Q: What does r2SCAN+rVV10 give for the reaction O-H* + Cu(hfac)(vtms) → O-Cu(vtms)* + Hhfac (first ligand exchange; vtms = vinyltrimethylsilane) on hydroxylated HfO2 (monoclinic) (-111), 2.3 terminal + 2.3 bridging OH/nm^2 (slab model with a 1.31 nm² lateral cell) (remark: this method missed its lab check on barriers; a higher saddle may lie on the way; a lower path may exist; other bonds change too; the path ends above the lowest product, and the step's own rise may be far lower)?
A: The Ea,overall incl. desorption (largest energy increase from any state to a later one) is 2.90 eV.

Q: What does r2SCAN give for ZrO2 with the monoclinic P21/c structure, Tb acceptors on 12.5% of the cation sublattice, O-site vacancies (3.12%) providing charge compensation (zero stress, one Zr28Tb4O62 special quasirandom structure (SQS)) (remark: not checked against measurements; a more distorted form of the stress-free polar phase is lower)?
A: The relative energy (polar Pca2_1 phase = 0) is -39.2 meV per formula unit.

Q: What does r2SCAN + one-dimensional multiphonon theory with HSE06 coupling give for As_O in baddeleyite (ZrO2) (O site in a shell of 3 Zr, mean radius 2.09 Å, charge states 0 and -1 with net moments of 1 μB and 0 μB respectively) (remark: it has rearranged away from the named sites; one charge is never the lowest (negative U); such values missed their lab check badly, and real capture can be far faster)?
A: The electron capture cross section by direct multiphonon emission at room temperature for the defect in charge state 0 is 2.1e-16 cm².

Q: What does HSE06 give for Ir_i in 4H-SiC (4H polytype, charge +2, spin 1/2, about Cs symmetry, nucleus: C with 4 Si at 1.87 to 1.98 Å and 1 Ir at 2.36 Å, 2.36 Å from the atom with the most spin) (remark: this charge is never the stable one; sensitive to the k-mesh)?
A: The smallest-magnitude principal component of the carbon-13 HFC tensor is 40.1 MHz, the intermediate-magnitude principal value of the ¹³C hyperfine tensor is 41.1 MHz, the largest-magnitude principal value of the ¹³C hyperfine tensor is 72.0 MHz and the core spin-polarisation contribution to the ¹³C Fermi contact term is -10.3 MHz.